According to r²SCAN, CaPd$_{4}$InSn$_{2}$ in R$\bar{3}$m has a Pd–In nearest-neighbor distance of 2.66 Å, a Pd–Sn nearest-neighbor distance of 2.77 Å and a Ca–Pd nearest-neighbor distance of 2.99 Å.
According to r²SCAN, MnRuAs in P$\bar{6}$2m has an EFG V$_{zz}$ (Mn) of -2.52 ×10²¹ V/m², a Mn-site field-gradient asymmetry parameter of 0.68, a size of the Mn NMR quadrupolar coupling C$_{Q}$ of 20.1 MHz, a highest ν$_{NQR}$(Mn) of 5.60 MHz, an EFG V$_{zz}$ (Ru) of 0.52 ×10²¹ V/m² and a Ru-site field-gradient asymmetry parameter of 0.72.